{"formula": "CaSi2Sn2Zr", "sg": "Imm2", "xc": "GGA-PBE", "lattice constant a [Å]": 3.685, "lattice constant b [Å]": 3.834, "lattice constant c [Å]": 20.25, "density [g/cm³]": 4.932, "mean distance to the nearest neighbour [Å]": 2.746}
{"formula": "ordered In0.5Ga0.5P0.75Sb0.25", "sg": "Amm2", "xc": "GGA-PBEsol", "lattice constant a [Å]": 4.085, "lattice constant b [Å]": 8.261, "lattice constant c [Å]": 11.72, "density [g/cm³]": 4.902, "mean distance to the nearest neighbour [Å]": 2.463, "shortest distance from P to its first shell of neighbours [Å]": 2.397}
{"formula": "Pb3S5Sn2", "sg": "C2/m", "xc": "r²SCAN", "lattice constant a [Å]": 13.21, "lattice constant b [Å]": 5.911, "lattice constant c [Å]": 9.347, "density [g/cm³]": 6.550, "mean distance to the nearest neighbour [Å]": 2.907, "β of the conventional cell [°]": 134.9}
{"formula": "ordered NaCrP0.25As0.75", "sg": "Pmm2", "case": "+2.4% uniaxial strain along [001]", "xc": "GGA-PBEsol", "lattice constant a [Å]": 4.015, "lattice constant b [Å]": 8.030, "lattice constant c [Å]": 6.937, "density [g/cm³]": 4.126, "mean distance to the nearest neighbour [Å]": 2.599, "shortest distance from Na to its first shell of neighbours [Å]": 3.044}
{"formula": "CoGeTi", "sg": "P-62m", "xc": "GGA-PBEsol", "lattice constant a [Å]": 6.087, "lattice constant c [Å]": 3.720, "density [g/cm³]": 7.487, "mean distance to the nearest neighbour [Å]": 2.438, "experimental value": "a = 6.222, c = 3.727 Å (Fe2P type, hexagonal, X-ray diffraction)"}
{"formula": "Bi3GeS7Sb", "sg": "P3m1", "case": "-2% biaxial strain in the (0001) plane", "xc": "rev-vdW-DF2", "lattice constant a [Å]": 3.894, "lattice constant c [Å]": 22.07, "density [g/cm³]": 5.991, "mean distance to the nearest neighbour [Å]": 2.730, "shortest distance from Sb to its first shell of neighbours [Å]": 2.671, "longest distance from Sb to its first shell of neighbours [Å]": 2.901}
{"formula": "C7Si6Sn", "sg": "R3m", "xc": "GGA-PBE", "lattice constant a [Å]": 3.166, "lattice constant c [Å]": 54.63, "density [g/cm³]": 3.902, "mean distance to the nearest neighbour [Å]": 1.906}
{"formula": "Co2NiPd", "sg": "R-3m", "xc": "GGA-PBEsol", "lattice constant a [Å]": 2.554, "lattice constant c [Å]": 49.35, "density [g/cm³]": 10.11, "mean distance to the nearest neighbour [Å]": 2.464, "shortest distance from Pd to its first shell of neighbours [Å]": 2.554, "longest distance from Pd to its first shell of neighbours [Å]": 2.819}